{"formula": "SrFeRhAs2", "sg": "I-4m2", "case": "(100) surface, 7.9 Å film", "xc": "GGA-PBEsol", "remark": "doubtful", "specific surface energy [J/m²]": 1.18}
{"formula": "rubidium cadmium indium chloride (RbCdInCl6)", "sg": "P312, #149", "case": "(11-20)-oriented surface, 13.3 Å slab", "xc": "r²SCAN+SOC", "remark": "doubtful: it includes the strain energy of another functional's geometry", "specific surface energy [J/m²]": 0.19}
{"formula": "Hf2Sb", "sg": "I4/mmm", "case": "(001) surface, 4.7 Å film", "xc": "HSEsol", "remark": "doubtful: it includes the strain energy of another functional's geometry", "specific surface energy [J/m²]": 2.52}
{"formula": "ordered In0.25Al0.75N", "sg": "R3m, #160", "case": "(11-20)-oriented surface, 4.8 Å slab", "xc": "LDA", "remark": "doubtful: it includes the strain energy of another functional's geometry", "specific surface energy [J/m²]": 2.16}
{"formula": "intermetallic PdPb2", "sg": "I4/mcm, #140", "case": "(100)-oriented surface, 10.3 Å slab", "xc": "MACE-MPA-0 (machine-learned potential)", "specific surface energy [J/m²]": 0.48}
{"formula": "Mg2PdAu8", "sg": "C2/m", "case": "(110) surface, 7.8 Å film", "xc": "GGA-PBEsol", "specific surface energy [J/m²]": 1.36}
{"formula": "yttrium rhodium gallium silicide (YRh2GaSi)", "sg": "P4/nmm, #129", "case": "(100)-oriented surface, 6.1 Å slab", "xc": "r²SCAN", "specific surface energy [J/m²]": 1.61}
{"formula": "cerium nitride (CeN)", "sg": "Fm-3m, #225", "case": "(110)-oriented surface, 8.8 Å slab", "xc": "PET-OMat-S (machine-learned potential)", "specific surface energy [J/m²]": 1.43}
{"formula": "intermetallic LaPd4Sn2", "sg": "P42/mnm, #136", "case": "(001)-oriented surface, 10.6 Å slab", "xc": "r²SCAN+SOC", "remark": "doubtful: it includes the strain energy of another functional's geometry", "specific surface energy [J/m²]": 1.31}
{"formula": "palladium nickel fluoride (Pd2NiF8)", "sg": "C2/m, #12", "case": "(100)-oriented surface, 4.5 Å slab", "xc": "MACE-MPA-0 (machine-learned potential)", "remark": "not the ground state", "specific surface energy [J/m²]": 0.84}
{"formula": "intermetallic NbAu4", "sg": "R-3m, #166", "case": "(0001)-oriented surface, 11.9 Å slab", "xc": "r²SCAN", "specific surface energy [J/m²]": 0.67}
{"formula": "orthorhombic GdF3", "case": "(100)-oriented surface, 9.8 Å slab", "xc": "HSEsol", "remark": "doubtful: it includes the strain energy of another functional's geometry", "specific surface energy [J/m²]": 1.05}
{"formula": "intermetallic La2Pt3PdSn2", "sg": "P3m1, #156", "case": "(11-20)-oriented surface, 11.5 Å slab", "xc": "rMS-RPBEl", "remark": "doubtful: it includes the strain energy of another functional's geometry", "specific surface energy [J/m²]": 1.05}
{"formula": "intermetallic Co2Ni", "sg": "I41/amd, #141", "case": "(001)-oriented surface, 20.7 Å slab", "xc": "HSE06", "remark": "doubtful: it includes the strain energy of another functional's geometry", "specific surface energy [J/m²]": 0.96}
{"formula": "strontium gold nitride (Sr2AuN)", "sg": "R-3m, #166", "case": "(11-20)-oriented surface, 3.8 Å slab", "xc": "r²SCAN+SOC", "remark": "doubtful: it includes the strain energy of another functional's geometry", "specific surface energy [J/m²]": 0.56}
{"formula": "Pt5NiGeSi2", "sg": "Amm2, #38", "case": "(010)-oriented surface, 17.3 Å slab", "xc": "PET-OMat-S (machine-learned potential)", "specific surface energy [J/m²]": 1.40}